cubic OsAl in No. 221, vacancy-mediated iridium diffusion, on the Al sublattice, in a pair with one Al vacancy by optB86b-vdW on r2SCAN geometries (remark: not checked against measurements; in the lowest pair an atom of Os has filled the Al vacancy and left its own site empty) => binding energy of the solute–vacancy pair (positive values mean binding) 1.21 eV
SiO2(101) (α-cristobalite, 4.9 single silanols/nm²), band of the symmetric Si-C stretch of CH3 bonded to Si (one mode per cell) at the reacting site after the step O-H* + SiMe3(NMe2) → O-SiMe3* + HNMe2, cell covering 1.6 square nanometres by r2SCAN+rVV10 (remark: such values missed their lab check in r2SCAN+rVV10; the product may have lower forms; less sure, as it couples to atoms that were held) => harmonic frequency 602 cm-1, ω_harm (D in place of H) 546 cm-1
substitutional Co on Rh sites at the RhAl(110)/O-terminated α-quartz SiO2(0001) coincidence interface, 1 solute per 1.25 nm², 10:6 surface unit cell match, twist angle 0°, SiO2 strain 0.9% and -1.1% by DFT (r2SCAN) (remark: not checked against measurements; an idealized interface, with no sites tried inside the SiO2; the partner has distorted; the conductor would break within itself first; the fracture surfaces are metastable; the bare oxygen-rich face may have a lower form) => fracture-surface segregation energy of a substitutional solute relative to bulk RhAl, solute on the RhAl side (negative if bound) -1.21 eV
tetragonal InAlP2 in No. 115, copper on the aluminum site (Cu_{Al}) by r2SCAN with HSE06 band edges (remark: this method missed its lab check on levels) => zero-phonon line (ZPL) for hole capture at q = -2 1.14 eV, lattice reorganization energy λ (h⁺ capture, initial q = -2) 0.14 eV, average vibrational quantum for hole capture by a center of charge -2 28 meV, Huang–Rhys factor S (lower bound, hole capture, q = -2) 5.1, classical barrier for nonradiative hole capture in charge state -2 1.75 eV, emission FWHM at 300 K for hole capture in charge state -2 0.21 eV
reaction Ir(CH2CHCHCH2)(Cp)* → Ir(Cp)* + CH2CHCHCH2* on Ir(111) precovered with 7.4 O per nm², 1.61 nm² of surface per periodic cell by rev-vdW-DF2 (remark: DFT didn't follow the whole path) => Ir-C bond length in the transition state (breaking bond) 2.17 Å, magnitude of the TS imaginary frequency with the slab atoms held fixed 148 cm-1, q_Bader(ads) at the TS 1.26 e, E_ZPE(TS) − E_ZPE(IS) 0.03 eV
O-site F dopant in amorphous InGaZnO (In/Ga/Zn = 2/1/1), O site originally coordinated by two Ga at 1.86 and 1.90 Å and one In at 2.05 Å by DD-PBE0 (remark: a learned potential made the glass; not checked against measurements; one site in one model; one of its charges may have a lower form; includes a lasting rearrangement of the glass) => (-/+) transition level below the conduction band 0.07 eV
zinc-blende GaAs, sodium on the gallium site (Na_{Ga}), charge -1, spin 1/2, about C3v symmetry, nucleus: As with 3 Ga at 2.44 Å and 1 Na at 2.68 Å, with the most spin by PBEsol on HSE06 geometries => spin density integrated over the atom's Voronoi cell 0.367 electrons
a-InGaZnO (In:Ga:Zn = 1:2:1), O atom (bonded to 1 In, 2 Ga and 1 Zn; 3.57 Å from the defect) at interstitial H (charge -1; as H on metal; nearest metals Ga at 1.6 Å, Ga at 2.7 Å, Ga at 2.9 Å, Zn at 3.2 Å and Zn at 3.4 Å) by DFT (r2SCAN) (remark: not checked against measurements; a learned potential made the glass; usually not the lowest form at this charge; without the cell's charged background, about 0.2 eV higher per unit of positive charge; with the core hole its sign may differ) => initial-state ΔBE(O 1s) vs. the O mean in the defect-free film 0.08 eV, defect-induced initial-state shift in the O 1s binding energy of the same atom -0.50 eV
monoclinic HfO2, vacancy-magnesium pair (V_{O}–Mg_{Hf}), O site, CN = 3 (Hf), d_avg = 2.08 Å, M = 1 μB (q = +1), 0 μB (q = 0) by DD-r2SCAN (remark: one charge is never the lowest (negative U); such values missed their lab check) => energy of the effective phonon mode at charge +1, 1D configuration coordinate for the +1/0 transition 29 meV, E_rel (q = 0, from the q = +1 geometry) 1.60 eV, Huang–Rhys factor on the q = 0 potential energy surface, starting from the q = +1 structure 44, energy of the effective phonon mode at charge 0, 1D configuration coordinate for the +1/0 transition 33 meV, photoluminescence linewidth at 0 K for recombination of a conduction-band electron with the defect in charge state +1 0.59 eV
bixbyite In2O3, carbon on the oxygen site (C_{O}), net magnetization 0 μB (q = +6), 1 μB (q = +5) by DD-r2SCAN (remark: it has rearranged away from the named sites; one charge is never the lowest (negative U); an unsure charge correction) => (5+/6+) transition level above the valence band 1.95 eV, (5+/6+) transition level below the conduction band 1.57 eV
dissociation of adsorbed SiCl2F2 into adsorbed SiClF2 and Cl on the Co/Si-terminated CoSi2(110) surface by harmonic transition-state theory on RPBE//rev-vdW-DF2 => 300 °C reverse rate constant per site at unit coverages, log10(k/s⁻¹) 0.7, log10 of the fraction of gas-phase collisions with the surface that lead to reaction at 300 °C -14.0
gas-phase conversion of Sn(CH3)2(NH2)2 to Sn(CH3)(NH2)3 via protonolysis by NH3 with release of CH4 by transition-state theory with Eckart tunneling on ωB97M-V//ωB97X-D3(BJ) (remark: this method missed its lab check on rates) => log10 of the high-pressure-limit rate constant (cm³ molecule⁻¹ s⁻¹) at 100 °C -35.4, log10 of the high-pressure-limit rate constant (cm³ molecule⁻¹ s⁻¹) at 200 °C -30.9, log10 of the high-pressure-limit rate constant (cm³ molecule⁻¹ s⁻¹) at 300 °C -27.8, log10 of the high-pressure-limit rate constant (cm³ molecule⁻¹ s⁻¹) at 400 °C -25.6